CaSrTi2O6 (P4/mmm), on the lattice of CaSrSn2O6 / r2SCAN meta-GGA / mean distance to the nearest neighbour: 2.180 Å / mean distance from the Ti site to its 6 nearest neighbours: 2.023 Å
TaNb5Bi6 (Cm), lattice fixed to that of TaNb5Sb6 / r2SCAN meta-GGA / mean distance to the nearest neighbour: 2.804 Å / mean distance from the Bi site to its 6 nearest neighbours: 2.805 Å
Ti2NTe (Pmm2), lattice fixed to that of Hf2NTe / GGA-PBE / mean distance to the nearest neighbour: 2.430 Å / mean distance from the Ti site to its first shell of neighbours: 2.361 Å
germanium monosulfide, two-dimensional structure, lattice fixed to that of GeSe / GGA-PBEsol / mean distance to the nearest neighbour: 2.365 Å / height between the outermost atoms: 2.389 Å / mean distance from the S site to its 3 nearest neighbours: 2.497 Å